Simulation summary

formula & space group & system & functional & remark & result \\
\hline
Ta$_{3}$N$_{5}$ (amorphous) & - & reaction Ta-N + HF → Ta-F + H-N of one molecule with one Ta-N bond, at one 2.16 Å bond picked as typical, with the attacked Ta bonded to 7 N, and the leaving N to 4 Ta at angles of 101°, 102° and 138° to the bond & r2SCAN+rVV10 & a learned potential made the glass; other bonds change too; the molecule falls apart with no barrier; the search may have missed a lower form & zero-point correction to the reaction energy (from the free gas and the empty glass) 0.11 eV \\
monoclinic hafnium dioxide & - & Au$_\text{Hf}$, net spin 1 μB at charge -4 and 0 μB at charge -5 & HSE06 hybrid DFT & it has rearranged away from the named sites; one charge is never the lowest (negative U); an unsure charge correction; such values missed their lab check & relaxation energy (charge -4, from the geometry of charge -5) 1.18 eV; Huang Rhys factor (charge -4, from the geometry of charge -5) 54; effective phonon energy (charge -4, along the -4/-5 configuration coordinate) 18 meV; relaxation energy (charge -5, from the geometry of charge -4) 1.44 eV; Huang Rhys factor (charge -5, from the geometry of charge -4) 58; effective phonon energy (charge -5, along the -4/-5 configuration coordinate) 21 meV \\
adsorbed HCl + adsorbed O → adsorbed OH + adsorbed Cl over Ru(0001) & - & - & optB88-vdW//rev-vdW-DF2 & the same calculation in rev-vdW-DF2 missed its lab check; a lower minimum lies just before the saddle; the top lies below the separated reactants or products & activation barrier from the separately adsorbed reactants -0.09 eV \\
HfSiO4 & I41/amd & P on Hf's site, with the pure elements as reservoirs & r2SCAN with HSE06 band edges & not checked against measurements & formation energy with Fermi level in mid gap 10.10 eV; most stable charge with Fermi level in mid gap -1 e \\